Calculated properties

[r²SCAN with HSE06 band edges] InGaP2(110)/Be interface (remark: this method failed a lab check: a barrier's change between two contacts on one III–V crystal; this method failed a lab check: a barrier's change between two nitrides or other such compounds on Si or Ge): E_c − E_F at the interface = 0.60 eV, E_F − E_v at the interface = 1.13 eV
[r²SCAN with HSE06 band edges] Er on Si(110) (remark: 4f levels left out): E_c − E_F at the interface = 0.43 eV, E_F − E_v at the interface = 0.69 eV [observed: Er on Si: Schottky barrier for electrons = 0.39 eV (n-type Si, contact is silicide formed by reaction of the metal), Schottky barrier for holes = 0.68 eV (p-type Si, polycrystalline metal; C-V value slightly higher, I-V)]
[HSE06] P_Ge at the PdGe(001)/Ge(111) interface, sheet concentration of 1.2×10¹⁴ atoms/cm² (remark: an idealized interface; the same calculation in r2SCAN failed its lab check): Schottky barrier height for electrons, φ_Bn = 0.57 eV, barrier height for hole injection from the contact = 0.18 eV
[r²SCAN+rVV10 with HSE06 band edges] NbAu2(11-20) on a Cu3TaSe4(100) substrate (remark: this method failed a lab check: a barrier's change between two metals on one substrate): E_c − E_F at the interface = 0.85 eV, E_F − E_v at the interface = 1.55 eV
[r²SCAN+rVV10 with HSE06 band edges] R32 Ni3S2(01-12) on Ima2 Sr2In2O5(100) (remark: this method failed a lab check: a barrier's change between two metals on one substrate): E_c − E_F at the interface = 0.71 eV, E_F − E_v at the interface = 1.58 eV
[r²SCAN with HSE06 band edges] diamond(100)/La interface (remark: this method failed its lab check): E_c − E_F at the interface = 4.37 eV, E_F − E_v at the interface = 0.93 eV
[r²SCAN+rVV10 with HSE06 band edges] V(110)/Sr-ended SrHfO3(101) (orthorhombic perovskite structure) interface: E_c − E_F at the interface = 1.38 eV
[r²SCAN with HSE06 band edges] AlP(001)/YNi3 interface (remark: this method failed its lab check): E_c − E_F at the interface = 0.25 eV, E_F − E_v at the interface = 2.01 eV